{"compound": "RbMoTeO₆", "space_group": "P312", "method": "r2SCAN meta-GGA", "cell parameter a [Å]": 5.330, "c [Å]": 6.180, "D_calc [g/cm3]": 4.423, "mean NN distance [Å]": 2.062, "shortest bond length from O to its first coordination sphere [Å]": 1.948, "longest O bond length in the first coordination shell [Å]": 1.976}
{"compound": "Cu₂GaS₃", "space_group": "Cm", "method": "HSE06 hybrid DFT", "calculated bandgap energy [eV]": 0.0}